the surface reaction SiH3SiH2SiH2_ads → SiH2SiH2_ads + SiH3_ads at the Co/Si-terminated (110) surface of CoSi2 was studied in harmonic transition-state theory on optB88-vdW//rev-vdW-DF2 (remark: the same calculation in rev-vdW-DF2 missed its lab check on barriers; a bond is so stretched that an adsorbate may be little more than its pieces; the barrier may be far too high, as the path may not begin at the reactant's lowest pose; no saddle, as the path falls straight to the products), where its log10 of the forward rate constant in s⁻¹ (200 °C) equals 7.5, its log10 of the forward rate constant in s⁻¹ (300 °C) equals 8.3 and its log10 of the forward rate constant in s⁻¹ (400 °C) equals 8.9.

Within harmonic transition-state theory on r2SCAN+rVV10//rev-vdW-DF2, the reaction Al(CH3)2Cl* → Al(CH3)Cl* + CH3* on Al-terminated θ-CuAl2(001) precovered with 2.2 hfac per nm² (1.83 nm² cell, hfac: hexafluoroacetylacetonate) (remark: the same calculation in rev-vdW-DF2 missed its lab check on clean surfaces' barriers; the layer rearranges into a lower form than its reference; the layer has a lower arrangement that the search missed; counts from the reactant's rearranged layer; the top may be too high, as its layer is in a higher form than the reactant's; the search may have missed a lower arrangement of the layer; may be too fast, as any rise to the separated fragments isn't counted) is found to have a log10 of the forward rate constant in s⁻¹ (200 °C) of 5.1, a log10 of the forward rate constant in s⁻¹ (300 °C) of 6.4 and a log10 of the forward rate constant in s⁻¹ (400 °C) of 7.3.

the reaction Ir(hfac)(CO)2* → Ir(hfac)(CO)* + CO* on Ir(111) precovered with 11.2 Al per nm² (1.61 nm² cell, hfac: hexafluoroacetylacetonate) was studied in harmonic transition-state theory on r2SCAN+rVV10//rev-vdW-DF2 (remark: the same calculation in rev-vdW-DF2 missed its lab check on clean surfaces' barriers; the surface itself rearranges; it may split as it lands; the search may have missed a lower arrangement of the layer; may be too fast, as any rise to the separated fragments isn't counted), where its log10 of the forward rate constant in s⁻¹ (200 °C) equals 2.6, its log10 of the forward rate constant in s⁻¹ (300 °C) equals 4.3 and its log10 of the forward rate constant in s⁻¹ (400 °C) equals 5.5.

the reaction SiH2Cl2* → SiH2Cl* + Cl* on Si-terminated C54-TiSi2(111) precovered with 15.4 F per nm² (1.36 nm² cell) was studied in harmonic transition-state theory on RPBE//rev-vdW-DF2 (remark: the surface itself rearranges; the layer rearranges into a lower form than its reference; the layer has a lower arrangement that the search missed; counts from the reactant's rearranged layer; may include a further rebuilding of the surface; the reactant is unbound in this method, so this means little), where its log10 of the forward rate constant in s⁻¹ (200 °C) equals -18.1, its log10 of the forward rate constant in s⁻¹ (300 °C) equals -13.0 and its log10 of the forward rate constant in s⁻¹ (400 °C) equals -9.4.

Within harmonic transition-state theory on optB88-vdW//rev-vdW-DF2, the conversion of adsorbed CCHCH2CHCCH2CH2CO and adsorbed oxygen into adsorbed CCHCH2CHCCHCH2CO and adsorbed OH on Pt(111) (remark: the same calculation in rev-vdW-DF2 missed its lab check on barriers) is found to have a log10 of the forward rate constant in s⁻¹ (200 °C, per site at unit coverages) of -0.8, a log10 of the forward rate constant in s⁻¹ (300 °C, per site at unit coverages) of 1.7, a log10 of the forward rate constant in s⁻¹ (400 °C, per site at unit coverages) of 3.5 and a log10 of the backward rate constant in s⁻¹ (300 °C, per site at unit coverages) of 2.1.

the reaction Ru(EtCp)2* → Ru(cyclo[C(CH2CH3)CCHCHCH])(EtCp)* + H* on Ru(10-15) precovered with 11.8 H per nm² (slab cell with a surface area of 1.69 nm²) was studied in harmonic transition-state theory on r2SCAN+rVV10//rev-vdW-DF2 (remark: the same calculation in rev-vdW-DF2 missed its lab check on clean surfaces' barriers; an adsorbate's ring lies on the surface, and has nearly left its metal; an adsorbed state may be short-lived; may be too fast, as any rise to the separated fragments isn't counted), where its log10 of the forward rate constant in s⁻¹ (200 °C) equals 4.6, its log10 of the forward rate constant in s⁻¹ (300 °C) equals 6.1 and its log10 of the forward rate constant in s⁻¹ (400 °C) equals 7.3.

the dissociation of adsorbed N2O into adsorbed N2 and O on Rh(111) at an EtCp precoverage of 1.9 nm⁻² (slab cell with a surface area of 1.57 nm²) was studied in harmonic transition-state theory on r2SCAN+rVV10//rev-vdW-DF2 (remark: the same calculation in rev-vdW-DF2 missed its lab check on clean surfaces' barriers; no saddle was found on the path; the slab's lower magnetic state isn't used), where its log10 of the forward rate constant in s⁻¹ (200 °C) equals 13.0, its log10 of the forward rate constant in s⁻¹ (300 °C) equals 13.1, its log10 of the forward rate constant in s⁻¹ (400 °C) equals 13.1, its log10 of the backward rate constant in s⁻¹ (300 °C, per site at unit coverages) equals -7.6 and its log10 of the reaction probability per collision from the gas (300 °C, if the layer doesn't block it) equals 0.0.

Within harmonic transition-state theory on rev-vdW-DF2, decomposition of adsorbed CH3N(C)CH2CN(CH)CH3 to adsorbed CH3N(C)CH2CNCH3 and adsorbed CH on the Co(0001) surface (remark: this method missed its lab check on barriers) is found to have a log10 of the forward rate constant in s⁻¹ (200 °C) of 7.9, a log10 of the forward rate constant in s⁻¹ (300 °C) of 8.9, a log10 of the forward rate constant in s⁻¹ (400 °C) of 9.5 and a log10 of the backward rate constant in s⁻¹ (300 °C, per site at unit coverages) of 0.4.

the reaction Cu(hfac)2* + H* → Cu(hfac)* + Hhfac* on Al/Cu-terminated η2-CuAl(001) (axes b < c < a) (Hhfac: hexafluoroacetylacetone (enol), hfac: hexafluoroacetylacetonate) was studied in harmonic transition-state theory on r2SCAN+rVV10//rev-vdW-DF2 (remark: the same calculation in rev-vdW-DF2 missed its lab check on barriers), where its log10 of the forward rate constant in s⁻¹ (200 °C, per site at unit coverages) equals -3.8, its log10 of the forward rate constant in s⁻¹ (300 °C, per site at unit coverages) equals -0.8, its log10 of the forward rate constant in s⁻¹ (400 °C, per site at unit coverages) equals 1.4 and its log10 of the backward rate constant in s⁻¹ (300 °C, per site at unit coverages) equals -9.0.

the reaction Al(C2H5)3* → Al(C2H5)2* + C2H5* on Al-terminated RuAl(100) precovered with 2.5 acac per nm² (1.61 nm² cell, acac: acetylacetonate) was studied in harmonic transition-state theory on r2SCAN+rVV10//rev-vdW-DF2 (remark: the same calculation in rev-vdW-DF2 missed its lab check on clean surfaces' barriers; may be too fast, as any rise to the separated fragments isn't counted), where its log10 of the forward rate constant in s⁻¹ (200 °C) equals -0.6, its log10 of the forward rate constant in s⁻¹ (300 °C) equals 1.8, its log10 of the forward rate constant in s⁻¹ (400 °C) equals 3.5 and its log10 of the reaction probability per collision from the gas (300 °C, if the layer doesn't block it) equals -7.0.

the reaction Mo(N(CH3)2)4* → Mo(N(CH3)2)3* + N(CH3)2* on Si-terminated tetragonal MoSi2(112) precovered with 4.8 CH3 per nm² (1.65 nm² cell) was studied in harmonic transition-state theory on rev-vdW-DF2 (remark: this method missed its lab check on clean surfaces' barriers; the surface itself rearranges; the layer rearranges into a higher form than its reference, and a lower one may exist; DFT didn't follow the whole path; may be too fast, as any rise to the separated fragments isn't counted), where its log10 of the forward rate constant in s⁻¹ (200 °C) equals -16.0, its log10 of the forward rate constant in s⁻¹ (300 °C) equals -11.6, its log10 of the forward rate constant in s⁻¹ (400 °C) equals -8.6 and its log10 of the reaction probability per collision from the gas (300 °C, if the layer doesn't block it) equals -24.3.

the reaction Mo(CH2CHCH2)Cp(CO)2* → Mo(CH2CHCH2)Cp(CO)* + CO* on Mo(111) was studied in harmonic transition-state theory on RPBE//rev-vdW-DF2, where its log10 of the forward rate constant in s⁻¹ (200 °C) equals 6.8, its log10 of the forward rate constant in s⁻¹ (300 °C) equals 8.0, its log10 of the forward rate constant in s⁻¹ (400 °C) equals 8.8 and its log10 of the reaction probability per collision from the gas (300 °C) equals 0.0.